Computed values

compound; system; functional; remark; result
vacancy-compensated Cd-doped ZrO2 (monoclinic, P21/c) with 3.12% Cd on cation sites and 1.56% vacancies on O sites; fully relaxed, single Zr31CdO63 SQS; DFT-LDA; not checked against measurements; mean optical permittivity 5.26
a-SiO2 (4.1 OH/nm²); "W(CO)6 adsorbed on a full inhibitor layer of (dimethylamino)trimethylsilane (bound by SiMe3(NMe2) + H* → SiC3H9* + C2H7N; 2.8 per nm²), 1.45 nm² surface unit cell"; transition-state theory on HSE06-D3(BJ)//r²SCAN+rVV10; "not checked against measurements; one patch of a glass that a learned potential made; the slab has a lower form; with estimated vibrations"; "Arrhenius activation energy of molecular desorption (250 °C) 0.53 eV; log10 of the rate constant of molecular desorption in s⁻¹ (150 °C) 10.2; log10 of the rate constant of molecular desorption in s⁻¹ (250 °C) 11.5; log10 of the rate constant of molecular desorption in s⁻¹ (350 °C) 12.3"
Mg+V co-substituted rocksalt AlN (cation-site fractions: 4.17% Mg, 2.08% V); fully relaxed, single Al45Mg2VN48 SQS; DFT (PBEsol); not checked against measurements; lattice constant a 4.059 Å
gaseous LaFCl2; name: dichlorofluorolanthanum; ωB97M-V//ωB97X-D3(BJ); -; "Cl 3p share of the orbital emptied by vertical ionization 97 %; root-mean-square radius of the orbital emptied by vertical ionization 2.5 Å"